Ga2Yb [P63/mmc], electron transport; r2SCAN+SOC (remark: The undoped crystal's own electrons and holes change the coefficient by 10 μV/K or more up to 10²¹ per cm³ at 300 K, up to 10²¹ at 600 K and up to 10²¹ at 900 K, and the second set's often at heavier doping and lower temperature too. Those values hang on the overlap, and on giving electrons and holes the same relaxation time. r2SCAN can close a real gap); Seebeck coefficient (1e+18 cm⁻³ doping, 300 K) -59 μV K⁻¹; Seebeck coefficient (1e+19 cm⁻³ doping, 300 K) -59 μV K⁻¹; Seebeck coefficient (1e+20 cm⁻³ doping, 300 K) -58 μV K⁻¹; Seebeck coefficient (1e+21 cm⁻³ doping, 300 K) -48 μV K⁻¹
MnRh [Pm-3m]; r²SCAN; lattice vibrational free energy at 50 K 32 meV/atom; lattice vibrational free energy at 100 K 29 meV/atom; lattice vibrational free energy at 200 K 11 meV/atom; lattice vibrational free energy at 298 K -17 meV/atom; lattice vibrational free energy at 600 K -146 meV/atom; lattice vibrational free energy at 1000 K -377 meV/atom
arsenopyrite-type RuSSb; r²SCAN; electron-phonon contribution to the band gap temperature coefficient at 300 K (fixed lattice) -0.41 meV/K; explicit (electron-phonon) part of the zero-point shift of E_g -90 meV; phonon-induced band gap shift at 300 K (fixed lattice, including zero-point motion) -164 meV
CaPt2Y [P4/mmm]; PBEsol+SOC; electrical resistivity along the a axis at 300 K 8.3 μΩ·cm; resistivity ρ_c at T = 300 K 8.5 μΩ·cm
Cu2S3Si [Cmc21], Cu 2p3/2; HSE; binding energy E_B (E_VBM = 0) 929.66 eV
MgO6Pd2Pt [Cmmm], at 600 K; r²SCAN; κ_L 11 W/m-K; lattice thermal conductivity κ_l in the absence of isotopic disorder 11 W/m-K; lattice thermal conductivity of a polycrystal with 100 nm grains 6.9 W/m-K; lattice thermal diffusivity 3.1 mm²/s; isochoric heat capacity Cv 3.43 MJ/(m³ K); anharmonic phonon linewidth as a percentage of phonon frequency (weighted by heat capacity) 2.7
Hg2Ge2AsP3 [C2], electrons; r2SCAN+SOC (remark: The undoped crystal's own electrons and holes change the coefficient by 10 μV/K or more up to 10¹⁸ per cm³ at 600 K and up to 10¹⁸ at 900 K, and the second set's often at heavier doping and lower temperature too. Those values hang on the gap, and on giving electrons and holes the same relaxation time. r2SCAN usually makes a gap too narrow. HSE06 gives these bands a gap of 0.49 eV); Seebeck coefficient (1e+18 cm⁻³ doping, 300 K) -83 μV K⁻¹; Seebeck coefficient (1e+19 cm⁻³ doping, 300 K) -34 μV K⁻¹
Cs2Te5 [Cmcm], at 300 K; r2SCAN+rVV10; ω at 50% κ_ph accumulation 24 cm^-1; ω at 90% κ_ph accumulation 62 cm^-1
AsH2ScSr [Cmcm], at 600 K; r²SCAN; lattice contribution to the thermal conductivity along a within one grain of size 100 nm 5.0 W/m-K; intragrain lattice thermal conductivity along b for a grain size of 100 nm 2.4 W/m-K; grain-interior phonon thermal conductivity parallel to c at 100 nm grain size 3.9 W/m-K
FNdS [P4/nmm], at 300 K; r²SCAN; median phonon mean free path for heat conduction 27 nm; thermal-conductivity-weighted median phonon group velocity 2.8 km/s; τ_median of heat-conducting phonons 8.8 ps
CaCr2O7 [P21]; r²SCAN; lattice vibrational free energy at 50 K 75 meV/atom; lattice vibrational free energy at 100 K 72 meV/atom; lattice vibrational free energy at 200 K 59 meV/atom; lattice vibrational free energy at 298 K 38 meV/atom; lattice vibrational free energy at 600 K -58 meV/atom; lattice vibrational free energy at 1000 K -240 meV/atom
Bi4CaMg5 [P-3m1], electron transport; r2SCAN+SOC (remark: The undoped crystal's own electrons and holes change the coefficient by 10 μV/K or more up to 10¹⁹ per cm³ at 300 K, up to 10²⁰ at 600 K and up to 10²⁰ at 900 K, and the second set's often at heavier doping and lower temperature too. Those values hang on the gap, and on giving electrons and holes the same relaxation time. r2SCAN usually makes a gap too narrow. HSE06 gives these bands no gap); Seebeck coefficient (1e+18 cm⁻³ doping, 900 K) -80 μV K⁻¹; Seebeck coefficient (1e+19 cm⁻³ doping, 900 K) -92 μV K⁻¹; Seebeck coefficient (1e+20 cm⁻³ doping, 900 K) -154 μV K⁻¹; Seebeck coefficient (1e+21 cm⁻³ doping, 900 K) -58 μV K⁻¹
MgRh4SiZn2 [P4/mmm]; r²SCAN; phonon energy at which the cumulative resistivity at 77 K reaches 50% of its total 16 meV
AsGeNaO5 [C2/c], at 600 K; r²SCAN; κ_L 3.1 W/m-K; lattice thermal conductivity κ_l in the absence of isotopic disorder 3.1 W/m-K; lattice thermal conductivity of a polycrystal with 100 nm grains 2.7 W/m-K; lattice thermal diffusivity 0.91 mm²/s; isochoric heat capacity Cv 3.39 MJ/(m³ K); anharmonic phonon linewidth as a percentage of phonon frequency (weighted by heat capacity) 4.7
γ-Li3PS4; r²SCAN; stiffness coefficient c44 13.5 GPa; stiffness coefficient c55 16.7 GPa; stiffness coefficient c66 14.9 GPa
In2S4Sr [Cccm], at 300 K; r2SCAN+rVV10; ω at 50% κ_ph accumulation 35 cm^-1; ω at 90% κ_ph accumulation 116 cm^-1